Computed values

Task: estimate the r2SCAN + SOC result for electrons in tetragonal YBi$_2$O$_4$F (P4/mmm).
Answer: Seebeck coefficient at 600 K (doping 1e+18 per cm³) -434 μV/K, Seebeck coefficient at 600 K (doping 1e+19 per cm³) -241 μV/K and Seebeck coefficient at 600 K (doping 1e+20 per cm³) -87 μV/K